DFT results

Co3Hf2Zr in #123 by PET-OMat-S (machine-learned potential) => elastic stiffness constant C44 49.27 GPa, Hill-averaged Poisson ratio 0.325, longitudinal acoustic velocity (polycrystalline average) 4.374 km/s, transverse wave speed c_T in a polycrystalline solid 2.225 km/s, θ_D from elastic constants 295.2 K
Al2MoW in #99 by PET-OMAD-S (machine-learned potential) => elastic stiffness constant C44 122.2 GPa, Hill-averaged Poisson ratio 0.302, longitudinal acoustic velocity (polycrystalline average) 5.565 km/s, transverse wave speed c_T in a polycrystalline solid 2.963 km/s, θ_D from elastic constants 399.0 K
In2SeTe in #187 by SevenNet-0+D3(BJ) (machine-learned potential) => elastic stiffness constant C44 4.83 GPa, Hill-averaged Poisson ratio 0.352
Sc2SbTe in R3m by PET-OMat-S (machine-learned potential) => elastic stiffness constant C44 41.46 GPa, Hill-averaged Poisson ratio 0.277, longitudinal acoustic velocity (polycrystalline average) 4.387 km/s, transverse wave speed c_T in a polycrystalline solid 2.435 km/s, θ_D from elastic constants 272.8 K
Ga2O6Sr3 in #139 by SevenNet-l3i5 (machine-learned potential) => elastic stiffness constant C44 53.25 GPa, Hill-averaged Poisson ratio 0.300
AgCoZr4 in #124 by MACE-MPA-0 (machine-learned potential) => elastic stiffness constant C44 24.04 GPa, Hill-averaged Poisson ratio 0.389, longitudinal acoustic velocity (polycrystalline average) 4.294 km/s, transverse wave speed c_T in a polycrystalline solid 1.828 km/s, θ_D from elastic constants 226.0 K
Al6CuNi3 in #156 by SevenNet-0 (machine-learned potential) => elastic stiffness constant C44 33.69 GPa, Hill-averaged Poisson ratio 0.366
LaLuO3 in #187 by MACE-MPA-0 (machine-learned potential) => elastic stiffness constant C44 21.84 GPa, Hill-averaged Poisson ratio 0.355, longitudinal acoustic velocity (polycrystalline average) 4.695 km/s, transverse wave speed c_T in a polycrystalline solid 2.226 km/s, θ_D from elastic constants 275.1 K
Al3Ca3NiSi2 in #189 by DFT (PBEsol) => elastic stiffness constant C44 72.90 GPa, Hill-averaged Poisson ratio 0.185, longitudinal acoustic velocity (polycrystalline average) 7.051 km/s, transverse wave speed c_T in a polycrystalline solid 4.385 km/s, θ_D from elastic constants 538.8 K
TiWCu in P4/nmm by EAM (force field) => elastic stiffness constant C44 90.99 GPa, Hill-averaged Poisson ratio 0.288, longitudinal acoustic velocity (polycrystalline average) 4.770 km/s, transverse wave speed c_T in a polycrystalline solid 2.602 km/s, θ_D from elastic constants 347.7 K
BaS2Zn in #84 by DFT (PBEsol) => elastic stiffness constant C44 18.95 GPa, Hill-averaged Poisson ratio 0.285, longitudinal acoustic velocity (polycrystalline average) 3.770 km/s, transverse wave speed c_T in a polycrystalline solid 2.069 km/s, θ_D from elastic constants 219.6 K, hole effective mass m_h* harmonically averaged over directions 0.783 m₀
Co4Sb2Sc in #136 by MACE-MPA-0 (machine-learned potential) => elastic stiffness constant C44 71.10 GPa, Hill-averaged Poisson ratio 0.342, longitudinal acoustic velocity (polycrystalline average) 5.074 km/s, transverse wave speed c_T in a polycrystalline solid 2.486 km/s, θ_D from elastic constants 335.5 K
AsFeK in #129 by MACE-MPA-0 (machine-learned potential) => elastic stiffness constant C44 2.70 GPa, Hill-averaged Poisson ratio 0.292
C2SeSnV4 in #187 by SevenNet-l3i5 (machine-learned potential) => elastic stiffness constant C44 59.97 GPa, Hill-averaged Poisson ratio 0.345, longitudinal acoustic velocity (polycrystalline average) 5.878 km/s, transverse wave speed c_T in a polycrystalline solid 2.860 km/s, θ_D from elastic constants 406.2 K
GeLaMg2Sn in #107 by PET-MAD-S 1.6 (machine-learned potential) => elastic stiffness constant C44 25.17 GPa, Hill-averaged Poisson ratio 0.281, longitudinal acoustic velocity (polycrystalline average) 4.502 km/s, transverse wave speed c_T in a polycrystalline solid 2.486 km/s, θ_D from elastic constants 284.4 K
Cu2LaP2 in #139 by PET-MAD-S 1.6 (machine-learned potential) => elastic stiffness constant C44 38.73 GPa, Hill-averaged Poisson ratio 0.288, longitudinal acoustic velocity (polycrystalline average) 4.783 km/s, transverse wave speed c_T in a polycrystalline solid 2.611 km/s, θ_D from elastic constants 336.5 K